First-principles data

When the reaction [C6H6N]* + GaCl3 → Cl* + [C6H6N]GaCl2 at a full inhibitor layer of aniline (bound by aniline + OH* → C6H6N* + H2O; 4.2 per nm²) on amorphous HfO2 film surface with an areal OH density of 6.7/nm² (1.19 nm² supercell) is calculated with rev-vdW-DF2//r2SCAN+rVV10 (remark: not checked against measurements; one patch of a glass that a learned potential made), the reaction energy from the separated reactants to the separated products is -0.15 eV.